Compound  Functional  Remark  Result
cubic gallium phosphide (110) on tetragonal AlGaAs2(100) [zincblende (110)], coincidence cell 3  r2SCAN+rVV10 with dielectric-dependent hybrid r2SCAN band edges  this method missed its lab check  valence-band edge of GaP above that of AlGaAs2 -0.18 eV; conduction-band edge of GaP above that of AlGaAs2 0.27 eV
Sc2Ti2O7/gallium nitride  r2SCAN with hybrid band edges  a learned potential made the glass  valence-band edge of GaN above that of Sc2Ti2O7 0.967 eV
hexagonal nickel arsenide (10-10)/ferroelectric orthorhombic hafnium oxide (110) Schottky contact  r2SCAN+rVV10 with HSE06 band edges  this method failed a lab check: a barrier's change between two metals on one substrate  φBn 2.07 eV; φBp 3.97 eV
cubic carbon(100) on orthorhombic Ag2BaSnS4(001)  r2SCAN+rVV10 with HSE06 band edges  -  valence-band edge of C above that of Ag2BaSnS4 -0.85 eV; conduction-band edge of C above that of Ag2BaSnS4 3.14 eV
orthorhombic gold(III) oxide (110) on silica(100) (P4_32_12)  r2SCAN+rVV10 with HSE06 band edges  -  valence-band edge of Au2O3 above that of SiO2 1.04 eV; conduction-band edge of Au2O3 above that of SiO2 -4.05 eV
Pt3Sn(111) on top of rutile-structured zinc fluoride (110)  r2SCAN+rVV10  -  vertical distance across the interface 2.45 Å
AuCu deposited on H-terminated diamond(100)  r2SCAN  -  interface energy 1.01 J/m²
amorphous In0.7Ti0.3O1.65 on 4H-SiC  dielectric-dependent PBE0  a learned potential made the glass  calculated band-gap energy of the gate insulator 3.632 eV
cubic ruthenium aluminide (110)/cubic magnesium aluminate (110) stack  r2SCAN+rVV10  -  shortest nearest-neighbour distance across the interface 1.86 Å; interface dipole potential step ΔV 0.83 eV
orthorhombic Sr2PdO3(001)/α-SeO2(100) stack  r2SCAN+rVV10  -  work of separation 0.57 J/m²; shortest nearest-neighbour distance across the interface 2.57 Å; interface dipole potential step ΔV -3.60 eV
Fm-3m BaF2(111) on Fm-3m NbN(100)  r2SCAN+rVV10  this method missed its lab check  out-of-plane static permittivity of the film's bulk crystal 7.33; bulk high-frequency dielectric constant of the film material along the film normal 2.30
Ia-3 La2O3(110) on Fm-3m Ir(100)  r2SCAN+rVV10  this method missed its lab check  out-of-plane static permittivity of the film's bulk crystal 16.6; bulk high-frequency dielectric constant of the film material along the film normal 4.03
CuAu-I-type platinum manganese (101)/monoclinic CaGa4O7(100) stack  r2SCAN+rVV10  this method failed a lab check: work of separation  work of separation 1.81 J/m²
TiAl2 on Si(001)  r2SCAN  -  interface energy 0.93 J/m²
Pm-3m ErMg(110) on P-4m2 CdZnTe2(100) [zincblende (110)]  r2SCAN+rVV10  this method failed a lab check: work of separation  work of separation 1.52 J/m²
calcium stannate/strontium hafnate heterojunction on a (001) NdScO3 substrate  a dielectric-dependent hybrid + SOC  this method failed a lab check: barrier for electrons  conduction-band edge of SrHfO3 above that of CaSnO3 1.894 eV
niobium digermanide deposited on InGaAs2(001)  r2SCAN  -  interface energy 1.11 J/m²
chalcopyrite magnesium germanium arsenide (110) on tetragonal silver indium sulfide (110)  r2SCAN+rVV10  not checked against measurements  valence-band edge of MgGeAs2 above that of AgInS2 0.41 eV; conduction-band edge of MgGeAs2 above that of AgInS2 0.84 eV
PtSeTe on PtSe2  r2SCAN+rVV10  -  binding energy between the layers 15.11 meV Å⁻²; d_interlayer 3.58 Å; potential step due to the interface dipole -0.198 eV
cubic ruthenium aluminide (110)/hexagonal magnesium(10-11) stack  r2SCAN+rVV10  -  work of separation 2.76 J/m²; shortest nearest-neighbour distance across the interface 2.58 Å; contact potential difference Φ(RuAl) − Φ(Mg) 0.99 eV
beryllium(0001) on top of Y-ended aluminium diboride-structured yttrium diboride (0001)  r2SCAN+rVV10  -  work of separation 3.16 J/m²; metal–substrate work of adhesion Wa (not exceeding 2σ_metal) 3.16 J/m²; vertical distance across the interface 2.57 Å
P-3m1 Rb2PtC2(10-10) on P63mc BeO(10-10)  r2SCAN+rVV10 with HSE06 band edges  -  valence-band edge of Rb2PtC2 above that of BeO 6.01 eV; conduction-band edge of Rb2PtC2 above that of BeO -2.10 eV
CuAu(101) on top of TaN-ended ε-Fe2N-structured ditantalum nitride (10−11)  r2SCAN+rVV10  -  work of separation 2.46 J/m²; metal–substrate work of adhesion Wa (not exceeding 2σ_metal) 2.46 J/m²; angle of contact 42 deg; vertical distance across the interface 1.97 Å
Sc5Si3 deposited on InGaAs2(001)  r2SCAN with HSE06 band edges  this method failed its lab check  φBn -0.17 eV; φBp 0.68 eV